Computed values

HSEsol run on BaInSi2Ge [Imm2, orthorhombic] finished: density of states within about 0.2 eV of the Fermi level = 0.289 states/eV per atom
DFT-r2SCAN run on In3Al2N2As3 [R3m, rhombohedral] finished: density of states within about 0.2 eV of the Fermi level = 0.066 states/eV per atom
DFT (LDA) run on Nb4AsP3 [Pmm2, orthorhombic] finished: density of states within about 0.2 eV of the Fermi level = 0.147 states/eV per atom
DFT (LDA) run on MgLaPd2Al [I-4m2] finished: density of states within about 0.2 eV of the Fermi level = 0.554 states/eV per atom